Computed values

TASK gives the oxygen interstitial (O_i) in the vicinity of the SiO2–4H-SiC(11-20) interface (in 4H-SiC at 7.4 Å from interface 2, charge-dependent bonding: 1 C + 1 Si (0), 4 Si (-2)) (remark: one site in one model; shallow levels aren't counted) a stable charge with the Fermi level at the VBM of 4H-SiC of 0.00 e and a stable charge with the Fermi level at the CBM of 4H-SiC of -2 e. HSE06 hybrid DFT gives a near-interface C dangling bond (three C–Si back bonds) in Al2O3/4H-SiC(0001) after Cl addition (4H-SiC(000-1) C-face/Al2O3, interface no. 2, 1.1 Å on the semiconductor side) (remark: one site in one model; shallow levels aren't counted; a lower structure may be missing; the passivant also bonds to other atoms; the passivant doesn't stay bonded at the defect; the defect moves or rebonds away from this site; its depth differs with its charge) a stable charge with the Fermi level at the VBM of 4H-SiC of 0.00 e and a stable charge with the Fermi level at the CBM of 4H-SiC of -2 e.